Simulation summary

We ran rSCAN on Au substituting for Ir in Mo3Ir (space group Pm-3n) (1 in 8) (remark: doubtful: it includes the strain energy of another functional's geometry) and found that its substitution energy is 1.27 eV.